PdGeF₆ (space group R3̄)
functional: r²SCAN
rms atomic displacement of palladium per Cartesian direction at 298 K: 0.085 angstrom
rms atomic displacement of germanium per Cartesian direction at 298 K: 0.079 angstrom
rms atomic displacement of fluorine per Cartesian direction at 298 K: 0.112 angstrom